First-principles data

UBaO4 (Pbcm, No. 57), neutral oxygen vacancy (VO) (site 2 of 3), 24 atoms/cell by PBEsol (remark: doubtful) -> highest spin moment of any atom 0.396 μ_B
Al5Ni2Co2Ir (P4mm, No. 99), neutral iridium on the nickel site (IrNi) (next to 8 Al, 1 Co, 1 Ir and 4 Ni), 40 atoms/cell by r2SCAN -> DOS within ~0.4 eV of EF 0.324 states/eV per atom, spin polarisation in the vicinity of the Fermi level 19.57 %, total magnetization of the cell 5.585 μ_B, highest spin moment of any atom 0.841 μ_B
Cu3PdLa2As4 (C222, No. 21), gold substitutional on copper (AuCu) (4-fold site), site fraction 1/9 by r2SCAN+SOC -> DOS within ~0.4 eV of EF 0.312 states/eV per atom
Ti5Ge2Bi (Fmmm, No. 69), arsenic substitutional on germanium (AsGe), site fraction 1/8 by r2SCAN-L (remark: doubtful: it includes the strain energy of another functional's geometry) -> energy of substitution -0.73 eV
Pt3PdFe (Cm, No. 8) by EAM (force field) -> Hill shear modulus 71.70 GPa, Hill-averaged Young's modulus 197.9 GPa, largest normal-mode wavenumber at the simulation cell's Brillouin-zone center 207.7 1/cm, formation energy referenced to the I4/m phases of FePt4 and FePd4 13.27 meV per atom, ν_VRH 0.380, isotropic aggregate VP 4.582 km/s
La2WN4 (Fddd), (001) surface, 9.8 Å film by HSE06 -> surface energy per unit area 0.97 J/m²
Ga3Co4Hf2 (C2/m, No. 12) by PET-OMat-S (machine-learned potential) -> V/N 14.1 Å³ per atom
Ni12Co5Fe (Cmmm, No. 65), neutral cobalt vacancy (VCo) (site 2 of 3), relative to the pure elements, supercell of 36 atoms by MACE-MPA-0 (machine-learned potential) -> formation energy E_f 1.62 eV
Ta3Hf2 (C2/m, No. 12), (001) surface, slab thickness = 14.5 Å by OFR2 -> DOS within ~0.2 eV of EF 1.204 states/eV per atom
Al2CuCo2 (I4/mmm, No. 139) by rMS-RPBEl (remark: doubtful: it includes the strain energy of another functional's geometry) -> E_form -0.29 eV/atom
CuBC4N4 (P-43m, No. 215), bromine substitutional on copper (BrCu), site fraction 1/4 by PBEsol -> energy of substitution 2.76 eV
Ru5Cr8 (R-3m, No. 166), (10-11) surface, slab thickness = 11.8 Å by mBEEF -> DOS within ~0.2 eV of EF 1.083 states/eV per atom
Fe3W2P (P63/mmc, No. 194), sulfur substitutional on phosphorus (SP), site fraction 1/6 by PBEsol -> a 4.727 Å, c-axis lattice parameter 7.223 Å, mean dopant–neighbour distance over the 6 closest atoms 2.236 Å, ΔV_atom/V_atom -0.222 %
ScIBr (P21/m, No. 11), sulfur substitutional on bromine (SBr), site fraction 1/8 by MS-PBEl -> DOS within ~0.4 eV of EF 0.646 states/eV per atom
In3Pt2Ca3 (P-62m, No. 189) by vdW-DF-cx -> DOS within ~0.2 eV of EF 0.556 states/eV per atom
MoTiV2O8 (Immm, No. 71), (001) surface, slab thickness = 9.8 Å by LDA -> vacuum work function 5.22 eV
PdCaAs2 (Cmcm, No. 63), (001) surface, slab thickness = 4.6 Å by optB88-vdW -> vacuum work function 4.41 eV
Sn2SrTe3 (C2/m, No. 12), phosphorus substitutional on tellurium (PTe) (site 1 of 2), site fraction 1/15 by r2SCAN -> computed maximum bandgap in the neighbourhood of the Fermi energy 0.870 eV, computed highest occupied to lowest unoccupied eigenvalue gap 0.000 eV
GaIn3As4 (Pmm2, No. 25), neutral gallium interstitial (Ga_i), 32 atoms/cell by r2SCAN -> largest host-atom relaxation distance 0.121 Å
GaCuPt4 (C2/m, No. 12), (100) surface, slab thickness = 5.5 Å by r2SCAN -> surface energy per unit area 1.77 J/m²
NiCuSrP2 (I-4m2, No. 119) by r2SCAN -> E_form -0.74 eV/atom
GaZn2CuY4 (R-3m, No. 166), (11-20) surface, slab thickness = 4.9 Å by HSE03 -> computed VBM–CBM gap 0.00 eV
Ir3Mn (I4/mmm, No. 139), iron substitutional on manganese (FeMn), site fraction 1/8 by r2SCAN+rVV10 -> DOS within ~0.4 eV of EF 0.802 states/eV per atom, spin polarisation in the vicinity of the Fermi level 1.81 %, total magnetization of the cell 0.345 μ_B, highest spin moment of any atom 3.546 μ_B
Sb4SeTe5 (R3m, No. 160) by r2SCAN+D3(BJ) -> E_form -0.15 eV/atom
TaHfScO6 (P42nm, No. 102), (100) surface, slab thickness = 9.6 Å by HSEsol -> ionization potential 8.89 eV
TaHfS2Se2 (C2/m, No. 12), two-dimensional crystal, thickness 1 layer by LDA (remark: doubtful) -> vacuum work function 5.28 eV
Al6Ga10PSe13S2 (P3m1, No. 156), large pair separation by r2SCAN+D3(BJ) -> energy of the pair relative to the two isolated defects -0.141 eV
GaZn4Zr5 (P4/mmm, No. 123), (110) surface, slab thickness = 8.7 Å by LDA (remark: doubtful: it includes the strain energy of another functional's geometry) -> surface energy per unit area 1.84 J/m²
MnTlCs2Cl6 (Fm-3m, No. 225), (110) surface, slab thickness = 11.2 Å by PBEsol -> vacuum work function 5.07 eV
Pd3RhGe4 (Pm, No. 6), neutral rhodium on the germanium site (RhGe) (site 1 of 4), relative to the pure elements, supercell of 32 atoms by PBEsol -> formation energy E_f 2.52 eV
HfSnSe4 (P-3m1), In substituting for Hf, 1 in 4 by MACE-MPA-0+D3(BJ) (machine-learned potential) -> energy of substitution 3.37 eV
In3Ga2PAs4 (Cm), neutral Ga-on-In antisite (next to 2 As and 2 P), 30-atom cell, from the pure elements by PBEsol -> formation energy E_f -0.18 eV